First-principles data

Mg3NAs in Pnma
functional: PW91
remark: doubtful: differences from other cells or methods may come from unequal k-meshes, smearings or other settings
electron effective mass: 0.11 electron masses

ThPtSn in F-43m
functional: r2SCAN
remark: doubtful
electron effective mass: 0.35 electron masses

Ga2AlN3 in Immm, ε_[001] = -1%, uniaxial
functional: PBEsol
electron effective mass: 0.29 electron masses

NaLiSb2F12 in R-3m, (10-10) plane strained biaxially by +0.8%
functional: RPBE
electron effective mass: 1.16 electron masses

Pb2HfTiO6 in Pmm2
functional: PBE
remark: doubtful
electron effective mass: 1.16 electron masses

cotunnite-type SrH2 in Pnma, -1.2% biaxial strain in the (001) plane
functional: PBE
electron effective mass: 0.60 electron masses

GeSi3O8 in P-4, (001) plane strained biaxially by +0.8%
functional: PBEsol
electron effective mass: 0.60 electron masses

Si2CO6 in C2, ε_[010] = -2.4%, uniaxial
functional: LDA
electron effective mass: 0.54 electron masses